Computed values

crystal  system  method  remark  log10 of the rate constant of the reaction from the adsorbed state in s⁻¹ (250 °C)
dried a-SiO2 with strained, exposed Si sites and 1.4 free OH/nm²  reaction O-H* + PH3 → O-PH2* + H2, supercell area 1.45 nm², p_gas = 10 Pa  transition-state theory on rev-vdW-DF2//r2SCAN+rVV10  this method missed its lab check on sticking probabilities; one patch of a glass that a learned potential made; other bonds change too; the slab has a lower form; with estimated vibrations  -17.4
clean (110) facet of W  reaction [CH3O3S]* + Hf(NMe2)4 → NMe2* + [CH3O3S]Hf(NMe2)3* (Hf(NMe2)4 = tetrakis(dimethylamido)hafnium) at a full inhibitor layer of methanesulfonic acid (bound by MeSO3H → CH3SO3* + ½ H2; 6.1 per nm²), less one molecule per cell,, supercell area 1.48 nm², p_gas = 10 Pa  transition-state theory on rev-vdW-DF2//r2SCAN+rVV10  not checked against measurements; a lower path may exist; an unconfirmed saddle; its electronic state is in doubt; with estimated vibrations  -13.9
amorphous Al2O3 with 7.2 OH per nm²  reaction O-[C3H9Si]* + Ru(EtCp)2 → O-Ru(EtCp)* + [C3H9Si]EtCp (Ru(EtCp)2 = bis(ethylcyclopentadienyl)ruthenium) at a full inhibitor layer of (dimethylamino)trimethylsilane (bound by SiMe3(NMe2) + H* → SiC3H9* + C2H7N; 2.7 per nm²), 1.11 nm² cell, gas at 10 Pa  transition-state theory on ωB97M-V//r2SCAN+rVV10  not checked against measurements; a higher saddle may lie on the way; from a constrained structure, not a true saddle; one patch of a glass that a learned potential made; the slab has a lower form; with estimated vibrations  -28.7
clean (0001) facet of Ru  reaction [CH3S]* + Hf(NMe2)4 → NMe2* + [CH3S]Hf(NMe2)3 (Hf(NMe2)4 = tetrakis(dimethylamido)hafnium) at a full inhibitor layer of methanethiol (bound by MeSH → CH3S* + ½ H2; 6.3 per nm²), supercell area 1.57 nm², p_gas = 10 Pa  transition-state theory on rev-vdW-DF2//r2SCAN+rVV10  not checked against measurements; with estimated vibrations  -14.9
amorphous Si3N4 with 4.3 F and 4.3 NH per nm²  reaction N-H* + RuO4 → N-RuO3(OH)*, 1.16 nm² cell, gas at 10 Pa  transition-state theory on HSE06-D3(BJ)//r2SCAN+rVV10  r2SCAN+rVV10 missed its lab check on sticking probabilities; a lower path may exist; its edge-sharing tetrahedra may be unusually reactive; one patch of a glass that a learned potential made; the slab has a lower form; with estimated vibrations  -9.0
non-crystalline HfO2 with 6.7 surface OH groups per square nanometer  reaction Si(nBu)(OH)3 → C4H11O3Si* + H* (by O-H scission; Si(nBu)(OH)3 = butyltrihydroxysilane), supercell area 1.19 nm², p_gas = 10 Pa  transition-state theory on optB88-vdW//r2SCAN+rVV10  r2SCAN+rVV10 missed its lab check on sticking probabilities; one patch of a glass that a learned potential made; other bonds change too  10.8